| Compound | Case | Functional | Remark | Result |
|---|---|---|---|---|
| amorphous indium gallium oxide (In:Ga = 2:1 in atomic ratio) with interstitial hydrogen | 180-atom cell, configuration 4 | DD-PBE0 | a learned potential made the glass; the activation energy is too high, to judge by measurements | percolation threshold energy for long-range hopping above the most stable site, charge state +1 1.28 eV |
| an O vacancy in amorphous In-Ga-Zn oxide (In:Ga:Zn = 1:3:2) | 168-atom sample no. 5 | HSE06 | a learned potential made the glass; not checked against measurements | percolation threshold energy for long-range hopping above the most stable site, charge state +2 1.61 eV |
| an O vacancy in amorphous Ga-Zn oxide (Ga:Zn = 5:1) | 174-atom sample no. 6 | HSE06 | a learned potential made the glass; not checked against measurements | percolation threshold energy for long-range hopping above the most stable site, charge state +2 1.92 eV |
| an O vacancy in amorphous In-Ga-Zn oxide (In:Ga:Zn = 1:2:1) | 171-atom sample no. 2 | HSE06 (relaxed in HSE06) | a learned potential made the glass; not checked against measurements; corrected for the glass's own relaxation | percolation threshold energy for long-range hopping above the most stable site, charge state +2 1.26 eV |
| low-density a-InGaZnO4 (4.75 g/cm³) with interstitial H | average over samples | HSE06 | a learned potential made the glass; the activation energy is too high, to judge by measurements | percolation threshold energy for long-range hopping above the most stable site, charge state +1 1.61 eV |
| interstitial H in amorphous In-Zn oxide (In:Zn = 1:5) | mean over samples | r²SCAN | a learned potential made the glass; the activation energy is too high, to judge by measurements | percolation threshold energy for long-range hopping above the most stable site, charge state +1 1.16 eV |
| O-vacancy defect in an a-Ga-Zn-O film composition of Ga:Zn = 2:1 (atomic) | 168-atom cell, configuration 4 | DD-PBE0 | a learned potential made the glass; not checked against measurements | percolation threshold energy for long-range hopping above the most stable site, charge state +2 1.43 eV |
| hydrogen interstitial defect in amorphous In-Ga-Zn oxide of metal composition In:Ga:Zn = 3:1:1 | 168-atom cell, configuration 7 | HSE06 (relaxed in HSE06) | a learned potential made the glass; the activation energy is too high, to judge by measurements | percolation threshold energy for long-range hopping above the most stable site, charge state +1 1.27 eV |
| interstitial H in amorphous In-Ga-Zn oxide (In:Ga:Zn = 2:2:1) | 168-atom sample no. 8 | HSE06 (relaxed in HSE06) | a learned potential made the glass; the activation energy is too high, to judge by measurements | percolation threshold energy for long-range hopping above the most stable site, charge state +1 1.27 eV |
| H at an interstitial site in a-In2O3 | average over samples | DD-PBE0 | a learned potential made the glass; the activation energy is too high, to judge by measurements | percolation threshold energy for long-range hopping above the most stable site, charge state +1 1.35 eV |
| an O vacancy in amorphous In-Ga-Zn oxide (In:Ga:Zn = 2:1:1) | 171-atom sample no. 1 | DD-PBE0 | a learned potential made the glass; not checked against measurements; corrected for the glass's own relaxation | percolation threshold energy for long-range hopping above the most stable site, charge state +2 1.55 eV |
| oxygen vacancy in 1:4:1 amorphous In-Ga-Zn oxide (In:Ga:Zn cation ratio) | 174-atom cell, configuration 4 | HSE06 | a learned potential made the glass; not checked against measurements | percolation threshold energy for long-range hopping above the most stable site, charge state +2 1.12 eV |
| amorphous indium gallium oxide (In:Ga = 3:1 in atomic ratio) with interstitial hydrogen | 180-atom cell, configuration 2 | HSE06 | a learned potential made the glass; the activation energy is too high, to judge by measurements | percolation threshold energy for long-range hopping above the most stable site, charge state +1 1.25 eV |
| amorphous indium gallium oxide (In:Ga = 1:1 in atomic ratio) with interstitial hydrogen | 180-atom cell, configuration 3 | HSE06 | a learned potential made the glass; the activation energy is too high, to judge by measurements | percolation threshold energy for long-range hopping above the most stable site, charge state +1 1.54 eV |
| amorphous indium gallium oxide (In:Ga = 1:5 in atomic ratio) with interstitial hydrogen | 180-atom cell, configuration 5 | HSE06 (relaxed in HSE06) | a learned potential made the glass; the activation energy is too high, to judge by measurements | percolation threshold energy for long-range hopping above the most stable site, charge state +1 1.38 eV |
| O-vacancy defect in an a-In-Zn-O film composition of In:Zn = 1:2 (atomic) | average over samples | DD-PBE0 | a learned potential made the glass; not checked against measurements | percolation threshold energy for long-range hopping above the most stable site, charge state +2 1.24 eV |
| O-vacancy defect in an a-In-Zn-O film composition of In:Zn = 5:1 (atomic) | average over samples | r²SCAN | a learned potential made the glass; not checked against measurements | percolation threshold energy for long-range hopping above the most stable site, charge state +2 1.15 eV |
| amorphous gallium zinc oxide (Ga:Zn = 1:5 in atomic ratio) with interstitial hydrogen | 150-atom cell, configuration 2 | HISS | a learned potential made the glass; the activation energy is too high, to judge by measurements | percolation threshold energy for long-range hopping above the most stable site, charge state +1 1.46 eV |
| oxygen vacancy in 1:3:6 amorphous In-Ga-Zn oxide (In:Ga:Zn cation ratio) | 154-atom cell, configuration 8 | HISS | a learned potential made the glass; not checked against measurements | percolation threshold energy for long-range hopping above the most stable site, charge state +2 1.06 eV |
| O-vacancy defect in an a-Ga-Zn-O film composition of Ga:Zn = 1:2 (atomic) | 156-atom cell, configuration 2 | DD-PBE0 | a learned potential made the glass; not checked against measurements; corrected for the glass's own relaxation | percolation threshold energy for long-range hopping above the most stable site, charge state +2 1.83 eV |
| an O vacancy in amorphous In-Zn oxide (In:Zn = 1:1) | mean over samples | HSE06 (relaxed in HSE06) | a learned potential made the glass; not checked against measurements | percolation threshold energy for long-range hopping above the most stable site, charge state +2 1.25 eV |
| oxygen vacancy in 5:1:3 amorphous In-Ga-Zn oxide (In:Ga:Zn cation ratio) | 168-atom cell, configuration 3 | DD-PBE0 | a learned potential made the glass; not checked against measurements | percolation threshold energy for long-range hopping above the most stable site, charge state +2 1.63 eV |
| interstitial H in amorphous In-Ga-Zn oxide (In:Ga:Zn = 4:1:1) | 174-atom sample no. 3 | r²SCAN | a learned potential made the glass; the activation energy is too high, to judge by measurements | percolation threshold energy for long-range hopping above the most stable site, charge state +1 1.34 eV |
| H at an interstitial site in a-Ga2O3 | 180-atom cell, configuration 7 | HISS | a learned potential made the glass; the activation energy is too high, to judge by measurements | percolation threshold energy for long-range hopping above the most stable site, charge state +1 1.52 eV |